According to derived from ABINIT (r2SCAN) and from the RPA on formation and cohesion (on r2SCAN's orbitals), CuTaNbS<sub>4</sub> (copper tantalum niobium sulfide) (P3m1) has an excess of the RPA's formation energy over the functional's of 0.032 eV per atom.
According to r2SCAN+rVV10, Li<sub>2</sub>SO<sub>4</sub>·H<sub>2</sub>O (P2<sub>1</sub>) has a density of 2.15 g/cm³, an energy above competing phases of -6 meV/atom and a cohesive energy of 4.30 eV/atom. In the lab, it shows a density of 2.06 g/cm³ (monoclinic).